Computed values

crystal & space group & case & functional & remark & result \\
\hline
surface dissociation step Ti(NH$_{2}$)Cl$_{4}$* + * → Ti(NH$_{2}$)Cl$_{3}$* + Cl* on N/Ti-terminated TiN(100) & - & - & RPBE//rev-vdW-DF2 & this method puts whole depositions too far uphill & ΔE of reaction with adsorbates at infinite separation -0.72 eV \\
the gas-phase dissociative ionization e⁻ + Ti(NHMe)(OMe)3 → Ti(OMe)3⁺ + NHMe + 2 e⁻ & - & - & ωB97M-V//ωB97X-D3(BJ) & not checked against measurements & 0 K thermochemical threshold energy 9.80 eV \\
amorphous TaN with one Ta atom replaced by Nb & - & mean across local environments, one per site & PBEsol on r²SCAN geometries & not checked against measurements; a learned potential made the glass & ΔE$_{sub}$, reference: bulk Nb, bulk Ta -0.08 eV \\
Ir(111) (clean surface) & - & MoCl5 adsorbed, 1.02 nm² periodic slab, gas held at 10 Pa & transition-state theory on optB88-vdW//r²SCAN+rVV10 & not checked against measurements & log10 of the equilibrium fractional coverage of the molecular (non-dissociated) precursor state at 250 °C, ignoring its reactions 0.0 \\
NH$_{2}$/NH-terminated β-Si$_{3}$N$_{4}$(0001) with 6.0 NH$_{2}$ nm⁻² and 6.0 NH nm⁻² & - & surface N atom (bonded to H and Si, and to Si of the adsorbate; donating an H bond to N; level with the adsorbate-free surface's top heavy atom) beside the adsorbed product of the step N-H* + Si2H6 → N-SiH3* + SiH4, coverage = 0.67/nm2 & PBEsol ΔSCF on r²SCAN+rVV10 geometries & its lab check passed, but had no case like this; the product may have lower forms & N 1s XPS binding energy referred to the vacuum level of the surface before adsorption and calibrated to a single measured peak 401.60 eV; N 1s binding energy shift relative to the substrate peak 1.05 eV \\
the reaction CHCHCCHC* → CCHCCHC* + H* on Rh(111) & - & - & rev-vdW-DF2 & this method missed its lab check & activation energy from the adsorbed reactant 0.76 eV \\
lanthanum-doped Al$_{0.75}$Sc$_{0.25}$N, hexagonal BN-like polymorph with planarity enforced, 16.7% cation-site doping & - & +2% biaxial strain relative to the wurtzite phase's (0001) plane, one Al$_{28}$Sc$_{12}$La$_{8}$N$_{48}$ SQS cell & r²SCAN+rVV10 & - & mean net Bader charge of Al 2.48 e; mean net Bader charge of La 1.78 e; mean net Bader charge of Sc 1.86 e; mean net Bader charge of N -2.21 e \\
amorphous Al2O3 with 7.2 OH per nm² & - & reaction Mo(CO)6 → Mo(CO)5* + CO at a full inhibitor layer of iodoethane (bound by EtI + H* → C2H5* + HI; 4.5 per nm²), less one molecule per cell,, 1.11 nm² cell & r²SCAN+rVV10 & not checked against measurements; one patch of a glass that a learned potential made; the slab has a lower form & final-state energy with products adsorbed, relative to reactants at infinite separation 0.45 eV \\
N_O in low-density a-InGaZnO$_{4}$ (5.53 g/cm³) & - & total charge 0, r(N–Zn) = 1.95 Å, r(N–In) = 2.08 Å and 2.15 Å & r2SCAN meta-GGA & a learned potential made the glass & Bader charge q$_{Bader}$ of that N -1.08 e \\
Ni2Si & Pnma & interstitial H, most stable site, H next to 5 Ni and 1 Si & r2SCAN meta-GGA & rough, from a coarse k-mesh & trace of the relaxation volume tensor 2.7 Å^3 \\
process RuFCl$_{3}$(g) + e⁻ → RuFCl$_{2}$(g) + Cl⁺(g) + 2e⁻ & - & - & PBE0-D3(BJ)//ωB97X-D3(BJ) & not checked against measurements; a ground state's spin is unsure & 0 K thermochemical threshold energy 15.27 eV \\
vacuum-separated Hf$_{0.5}$Zr$_{0.5}$O$_{2}$ (100) slab containing 6 cation planes and constructed from the antipolar orthorhombic structure (space group Pbca) & - & 10.0 x 5.2 x 5.1 Å reference cell for hkl, interleaved Hf and Zr planes, top and bottom surfaces each with 3 H$_{2}$O adsorbed per 27 Å² cell & HSE06 on r²SCAN+rVV10 geometries & not checked against measurements; some molecules are loosely bound and turn easily; sensitive to the arrangement of H & absolute electrostatic potential energy difference between the vacuum regions on either side of the slab 1.39 eV; ionisation energy change ΔIE from the bare film (bulk band-edge reference, two-face average) -0.59 eV \\
SnCl$_{2}$(NSi$_{2}$H$_{6}$) + Cl channel of gas-phase SnCl$_{3}$(NSi$_{2}$H$_{6}$) dissociation & - & - & PBE0-D3(BJ)//ωB97X-D3(BJ) & not checked against measurements & ΔE$_{diss}$(0 K) 3.57 eV \\
cubic NiAl & #221 & self-supporting film (orientation (100), thickness 0.72 nm), conduction along [010] at 300 K, 5 layers of atoms, each face ending in aluminum & PBEsol on rescaled r²SCAN geometries & not checked against measurements; a slightly lower magnetic state may exist & ballistic conductance per width G/W at -0.2 eV relative to the Fermi level 9.22 G₀/nm; ballistic conductance per width G/W at -0.1 eV relative to the Fermi level 10.3 G₀/nm; ballistic conductance per width G/W at +0.1 eV relative to the Fermi level 12.5 G₀/nm; ballistic conductance per width G/W at +0.2 eV relative to the Fermi level 12.7 G₀/nm \\
one Zn interstitial in carbon-doped oxide (SiCOH) with one in four bridges being CH$_{2}$ & - & for q = 0, averaged over cells with only the lowest-energy site of each counted & r²SCAN+rVV10 on r²SCAN geometries & not checked against measurements; the glass is a bond-switching model & incorporation energy with respect to bulk Zn 1.21 eV; solution energy referenced to the isolated Zn atom -0.48 eV \\
the transition state of the gas-phase protolysis Zn(CH3)2 + CH3OH → Zn(CH3O)(CH3) + CH4 & - & singlet path & ωB97X-D3(BJ) & - & magnitude of ν$_{imag}$ 1363 1/cm; length of the additional Zn-H bond between the two reactants 1.86 Å; Mayer bond index of the additional Zn–H bond joining the two reactants 0.12; q$_{Hirshfeld}$ (first reactant fragment) 0.14 e \\
Si-Si bond cleavage in Si(SiH$_{3}$)$_{2}$(OH)-SiH$_{3}$ (a cluster model of silicon) by HF$_{2}$⁻ in aqueous solution & - & 1 further explicit water, etchant at 1 mol/L, associative path & ωB97M-V/SMD//B3LYP-D4 & this method missed its lab check; rough, as its top isn't a saddle; with so few waters the separated reactants lie too high, so the etchant seems too reactive & ΔG‡ component at 25 °C from the electronic energy in vacuum -81.6 kJ mol⁻¹; continuum solvation contribution to the Gibbs energy of activation at 25 °C 100.9 kJ mol⁻¹; vibrational zero-point term in the activation Gibbs energy at T = 25 °C 4.6 kJ mol⁻¹; thermal contribution to the activation enthalpy (excluding zero-point energy) at 25 °C -0.7 kJ mol⁻¹; -TΔS term in the Gibbs free energy barrier at 25 °C 50.8 kJ mol⁻¹ \\
gaseous BH2(NEt2) & - & name: (diethylamino)borane & CCSD(T)//ωB97X-D3(BJ) & not checked against measurements & AIE 8.98 eV \\
gaseous Ta(vinyl)F4⁻ & - & doublet, anion of: tetrafluoro(vinyl)tantalum & ωB97X-D3(BJ) & - & ∠(F–Ta–F)_max 156 deg \\
reaction Ru(dmpd)2(g) + 4 chd(g) → Ru(s) + 4 cyclo[CH2CH2CH2CH2CHCH](g) + 7/3 C6H6(g) & - & chd: 1,3-cyclohexadiene, dmpd: 2,4-dimethylpentadienyl & r²SCAN+rVV10//rev-vdW-DF2 & this method missed its lab check, putting depositions too far uphill & reaction energy (electronic) -4.60 eV; Δ$_{r}$G at 200 °C, p$_{i}$ = 1 bar for every gas -5.14 eV; Δ$_{r}$G at 300 °C, p$_{i}$ = 1 bar for every gas -5.27 eV; Δ$_{r}$G at 400 °C, p$_{i}$ = 1 bar for every gas -5.39 eV \\
Mo(110) (clean surface) & - & reaction MoOCl4 → MoCl4* + O* at a full inhibitor layer of 3-hexyne (bound by hexyne → C6H9* + ½ H2; 3.3 per nm²), 1.54 nm² surface unit cell & optB88-vdW//r²SCAN+rVV10 & not checked against measurements; from a constrained structure, not a true saddle & energy of the transition state with respect to the separated reactants -1.55 eV; change in transition-state energy on inhibition, inhibited minus uninhibited, most favourable site on each surface 4.05 eV \\
a free-standing (101) film of 8 cation layers cut from polar orthorhombic (Pca21) HfO2 & - & polar axis c, 1×2 cell, with 1 × (F⁻ added on the positive face and O replaced by F on the negative face) per 73 Å² cell & r²SCAN+rVV10 & not checked against measurements & expansion (+) or contraction (−) of the 1–2 cation layer spacing relative to bulk (numbering starts at the face the polarization points toward) -16.4 %; expansion (+) or contraction (−) of the 2–3 cation layer spacing relative to bulk (numbering starts at the face the polarization points toward) 7.3 %; expansion (+) or contraction (−) of the 3–4 cation layer spacing relative to bulk (numbering starts at the face the polarization points toward) -0.2 %; expansion (+) or contraction (−) of the 4–5 cation layer spacing relative to bulk (numbering starts at the face the polarization points toward) 0.8 %; expansion (+) or contraction (−) of the 5–6 cation layer spacing relative to bulk (numbering starts at the face the polarization points toward) -0.6 %; expansion (+) or contraction (−) of the 6–7 cation layer spacing relative to bulk (numbering starts at the face the polarization points toward) 6.6 % \\
pristine RuAl(110) & - & surface Ru atom (bonded to 6 Al and 4 Ru, and to O of the adsorbate; level with the adsorbate-free surface's top heavy atom) beside intact adsorbed HCOOH, coverage = 1.00/nm2 & RPBE ΔSCF on r²SCAN+rVV10 geometries & its lab check passed, but had no case like this; its calibration, in a metal, may not carry over; at best metastable, as a reacted form is lower & ruthenium 3d5/2 electron binding energy below the Fermi level after calibration against a single experimental peak 278.69 eV \\
monoclinic Ga$_{2}$O$_{3}$ & - & six-coordinate (octahedral) Ga site & HSE06 hybrid DFT & - & on-site force constant of Ga along the softest direction 13.3 eV/Å²; Ga self-force constant in the principal direction of intermediate stiffness 17.4 eV/Å²; Ga self-force constant along the stiffest principal axis 19.4 eV/Å² \\
Pb single atom on freestanding graphene with a one-hexagon pore whose 6 edge atoms are singly passivated by H & - & as adsorbed & r²SCAN+rVV10 & this method missed its lab check & distance of the atom from the monolayer mid-plane 2.03 Å \\
gas-phase dissociative ionization e⁻ + Rh(allyl)(CO) → Rh(CO) + allyl⁺ + 2 e⁻ & - & - & B2GP-PLYP-D3(BJ)//ωB97X-D3(BJ) & not checked against measurements & 0 K thermochemical threshold energy 11.04 eV \\
one Ne atom on free-standing monolayer 1H-WS2 with two S vacancies, one in each face and as close as they can be & - & - & rev-vdW-DF2 on r²SCAN+rVV10 geometries & r2SCAN+rVV10 missed its lab check on the few such cases measured; bonds of the sheet break open; new bonds form within the sheet; partly strain, at r2SCAN+rVV10's lattice constant & energy of the penetration transition state with respect to the free gas 6.77 eV; E$_{a}$ for membrane permeation (from the physisorbed state) 6.83 eV \\
hydrogen-passivated Si(100)-2×1 surface with a single H on every dimer atom & - & C atom (in C9H17HfN2; bonded to H, 2 C and Hf; one of 5 alike) of the adsorbed product of the step Si-H* + HfCp(NMe2)3 → Si-Hf(C5H5)(NMe2)2* + HNMe2, coverage = 0.85/nm2 & r²SCAN ΔSCF on r²SCAN+rVV10 geometries & its lab check passed, but had no case like this; the product may have lower forms & C 1s XPS binding energy referred to the vacuum level of the surface before adsorption and calibrated to a single measured peak 289.60 eV \\
wurtzite ZnO with 8.33% Na and 8.33% Ga on the cation sublattice & - & fully relaxed, single Zn$_{40}$Na$_{4}$Ga$_{4}$O$_{48}$ SQS, single domain & DFT (PBEsol) & not checked against measurements; the gap is narrow, which makes responses unsure & elastic stiffness constant C$_{11}$ 185 GPa; elastic stiffness constant C$_{12}$ 111 GPa; elastic stiffness constant C$_{13}$ 97 GPa; elastic stiffness constant C$_{33}$ 181 GPa; elastic stiffness constant C$_{44}$ 35 GPa \\
Cl-for-O substitution in a freestanding monolayer of SnO & - & - & r²SCAN+rVV10+SOC & the same atoms are lower as another defect; an unsure charge correction; such values missed their lab check & (-1/-2) charge transition level above the VBM 3.42 eV; (-1/-2) charge transition level below the CBM -0.01 eV; CTL (-1/-2) w.r.t. vacuum -2.44 eV \\
interstitial O in amorphous In-Ga oxide (In:Ga = 2:1) & - & at a site where it rests at charge 0 as a peroxide ion, with O bonded to Ga at 1.98 Å, In at 2.26 Å, and O bonded to In at 2.22 Å, In at 2.24 Å, Fermi level at the conduction band minimum, against ½O2 & DD-PBE0 & a learned potential made the glass; not checked against measurements, and a related check on crystals missed; a single hole may be bound too weakly; one site in one model & defect formation energy E^f[X^q] for q = -1 0.29 eV \\
Hf-site La in an o-phase Hf$_{0.5}$Zr$_{0.5}$O$_{2}$ capacitor with W(001) top and bottom electrodes & - & 2.4 Å from the outermost electrode plane at interface 1, site bonded to 6 O, 7.5×10¹³ cm⁻² & DFT (PBEsol) & one site in one model; includes another atom's leaving its site; the oxide holds a little charge at the Fermi level; only its sign was checked against measurements & change in electron barrier height, ΔΦ$_{B}$,n (positive = higher EWF) 0.06 eV \\